Computed values

According to r²SCAN+rVV10, Mo3S4Se2 (Cm) (remark: doubtful: it includes the strain energy of another functional's geometry) has a formation energy per atom of -0.9 eV atom⁻¹. According to PET-OMat-S (machine-learned potential), Ge2Te (C2/m) has a formation energy per atom of 0.1 eV atom⁻¹. At the r2SCAN meta-GGA level, ordered Hf0.5Zr1.5MoGe2 (Amm2) shows a formation energy per atom of -0.7 eV atom⁻¹. At the DFT (PBEsol) level, In4Ni8ScTi2Zr (I4/mmm) shows a formation energy per atom of -0.4 eV atom⁻¹. According to HSE06 hybrid DFT, BiCdPbSb (I212121) (remark: doubtful: it includes the strain energy of another functional's geometry) has a formation energy per atom of 0.1 eV atom⁻¹. At the r2SCAN meta-GGA level, Al3Se4 (R-3m) (remark: doubtful: it includes the strain energy of another functional's geometry) shows a formation energy per atom of -0.8 eV atom⁻¹. At the RPA@r²SCAN level, AuAg (P4/nmm) (remark: doubtful: it includes the strain energy of another functional's geometry) shows a formation energy per atom of 0.0 eV atom⁻¹. In the lab, Ag0.5Au0.5 (alloy, Fm-3m) shows a formation enthalpy of -0.95 kcal/mol, or -0.0412 eV/atom (solid solution). According to DFT (PBEsol), Co3Mo4Pt3 (P3m1) has a formation energy per atom of 0.1 eV atom⁻¹. According to DFT (PBEsol), LaYO3 (R-3) (R-3 order with 50% unlike pairs) has a formation energy per atom of -3.5 eV atom⁻¹. At the MACE-MPA-0 (machine-learned potential) level, Fe5Ta3 (R32) shows a formation energy per atom of 0.0 eV atom⁻¹. At the r2SCAN meta-GGA level, CuFeHf4P2 (Pm) shows a formation energy per atom of -0.8 eV atom⁻¹. According to PET-OMAD-S (machine-learned potential), Ag12CuIn3 (P4/mmm) has a formation energy per atom of 0.0 eV atom⁻¹.